[HSE06+D3] Tb2Te2S (R-3m) (remark: 4f levels left out): calculated energy gap = 0.70 eV